Simulation summary

Calculations on Ga₂CaS₃Se (space group P1, No. 1) with DFT-PBEsol yield a frequency of the lowest Γ-point optical mode (negative values denote imaginary frequencies) of 85.80 cm^-1, a mean clamped-ion dielectric constant of 5.965 and an orientationally averaged refractive index in the long-wavelength limit of 2.442.
With DFT-PBEsol, we obtain for RhGaS (space group Pmn21) a frequency of the lowest Γ-point optical mode (negative values denote imaginary frequencies) of 84.19 cm^-1.
With DFT-HSE06, we obtain for Zn₅In (space group P4/mmm, No. 123) a density of states within about 0.2 eV of the Fermi energy of 0.278 states/eV per atom.
With DFT-r2SCAN, we obtain for Fe₅Ti (space group F4̄3m, No. 216) (at 5 GPa) (remark: doubtful) a density of states within about 0.2 eV of the Fermi energy of 0.401 states/eV per atom, a spin polarisation near the Fermi level of -40.39 % and a largest local spin magnetic moment μ_spin of 3.095 μB.
With DFT-HSE06, we obtain for HgSe (mercuric selenide) (space group Pmmn, No. 59) a computed E_g of 0.38 eV. When HgSe (F-43m) is measured, the band gap is 0.0 eV (zero-gap material).
With DFT-PBEsol, we obtain for TiSe (titanium monoselenide) (space group P6̄m2, No. 187) a frequency of the lowest Γ-point optical mode (negative values denote imaginary frequencies) of 272.3 cm^-1.
Calculations on Ba2HfPdO6 (space group Fm-3m) with DFT (LDA) yield a volume of 12.9 Å^3/atom.
With DFT-PBEsol, we obtain for Al₄ZnAs₄S (space group R3m, No. 160) (+2.4% biaxial strain in the (0001) plane, other dimensions held) a frequency of the lowest Γ-point optical mode (negative values denote imaginary frequencies) of 50.77 cm^-1.